{"formula": "Ga4Ca2Se5S3", "sg": "P1", "xc": "PET-MAD-S 1.6 (machine-learned potential)", "bulk modulus B [GPa]": 38}
{"formula": "AgPO3", "sg": "C2/m", "case": "fixed AgAsO3 cell", "xc": "DFT-PBEsol", "calculated smallest valence-to-conduction band gap at the same k-point [eV]": 0.506}
{"formula": "In2CaO4", "sg": "P21/m", "xc": "r2SCAN+D3(BJ)", "formation energy per atom [eV per atom]": -2.2}
{"formula": "Rh", "sg": "P63/mmc", "case": "+2% biaxial strain in (0001), no Poisson relaxation", "xc": "PBEsol+DMFT", "maximum long-time d-shell magnetic moment in the paramagnetic phase [μ_B]": 0.169, "maximum equal-time d-shell moment [μ_B]": 1.339, "quasiparticle mass enhancement": 1.259}
{"formula": "Bi2Sb2S3Se3", "sg": "R3m", "xc": "HSE06+D3(BJ)", "remark": "without LO-TO splitting", "highest optical phonon frequency at Γ [cm⁻¹]": 277}
{"formula": "ordered Mg0.75Hg0.25S", "sg": "P-43m", "xc": "PET-MAD-S 1.6 (machine-learned potential)", "formation energy per atom [eV per atom]": -1.3}
{"formula": "Rb2LiIrBr6", "sg": "P-3m1", "case": "-2.4% biaxial strain in the (11-20) plane", "xc": "DFT-r2SCAN", "strain perpendicular to the (11-20) plane [%]": 1.258}
{"formula": "SrPbBa2O4", "sg": "P4/mmm", "xc": "r2SCAN+rVV10", "formation energy per atom [eV per atom]": -2.5}
{"formula": "gamma-CuTi", "case": "+1.5% [100]/[001] shear strain", "xc": "HISS", "density of states N(E) averaged over approximately E_F ± 0.2 eV [states/eV per atom]": 0.412, "⟨v_F⟩ [10⁵ m/s]": 4.899, "energy difference ΔE with respect to the unstrained lattice [meV/atom]": 0.690, "σ_shear [GPa]": 1.131}
{"formula": "Na2Al2SSe3", "sg": "C2", "xc": "DFT-r2SCAN", "lowest zone-centre optic mode frequency (negative when imaginary) [cm⁻¹]": 67.91, "mean electronic dielectric constant ε_∞": 4.176, "n_∞ (orientational average)": 2.044}
{"formula": "GaIn3ScN5", "sg": "R3m", "case": "-1.5% equibiaxial strain in (0001)", "xc": "DFT-r2SCAN", "energy difference ΔE with respect to the unstrained lattice [meV/atom]": 6.134, "avg. in-plane stress (+ = tension) [GPa]": -4.599}
{"formula": "Ga7As4Sb3", "sg": "R3m", "case": "at 2 GPa", "xc": "HISS", "volume per atom [Å3/atom]": 24}
{"formula": "PbGaIO6", "sg": "P312", "xc": "r2SCAN+rVV10", "volume per atom [Å3/atom]": 14}
{"formula": "Ir2ZrCa", "sg": "P4/mmm", "case": "-1.5% equibiaxial strain in (001)", "xc": "DFT-r2SCAN", "energy difference ΔE with respect to the unstrained lattice [meV/atom]": 7.013, "avg. in-plane stress (+ = tension) [GPa]": -3.874}
{"formula": "CoSi2Al6", "sg": "P-62m", "xc": "HISS", "calculated band gap [eV]": 0.0}
{"formula": "AlLuY2O6", "sg": "R-3", "case": "fixed La2LuAlO6 cell", "xc": "DD-r2SCANH", "calculated smallest valence-to-conduction band gap at the same k-point [eV]": 6.900}
{"formula": "Pt2SnHfSe8", "sg": "P2/m", "xc": "r2SCAN+rVV10", "electron effective mass m* [m_e]": 0.36}
{"formula": "V2MgS4O2", "sg": "Cm", "xc": "DFT-r2SCAN", "highest phonon frequency at q = 0 for the cell used in the calculation [cm⁻¹]": 800.5}
{"formula": "RuIrCaSi2", "sg": "I-4m2", "case": "fixed CaIrRuGe2 cell", "xc": "PET-OMAD-S (machine-learned potential)", "lowest zone-centre optic mode frequency (negative when imaginary) [cm⁻¹]": 139.1}
{"formula": "NiPtMn4", "sg": "Cmmm", "xc": "DFT-PBEsol", "remark": "doubtful", "lowest zone-centre optic mode frequency (negative when imaginary) [cm⁻¹]": 140.5}
{"formula": "SnGeSi2O8", "sg": "P2/m", "xc": "DFT-PBEsol", "lowest zone-centre optic mode frequency (negative when imaginary) [cm⁻¹]": 151.0, "mean electronic dielectric constant ε_∞": 4.052, "direction-averaged lattice contribution to the thermal conductivity at room temperature [W/mK]": 29.96, "average lattice thermal conductivity of the isotopically pure crystal at room temperature [W/mK]": 31.09, "n_∞ (orientational average)": 2.013}
{"formula": "TaAl", "sg": "P-6m2", "xc": "vdW-DF", "volume per atom [Å3/atom]": 18}
{"formula": "Mg3Cd4S5Se2", "sg": "R3m", "xc": "r2SCAN0+SOC", "calculated band gap [eV]": 3.5}
{"formula": "RuSrCs2O6", "sg": "Fm-3m", "xc": "DFT (LDA)", "remark": "doubtful", "directional harmonic mean hole mass ⟨1/m_h*⟩⁻¹ [m_e]": 3.537}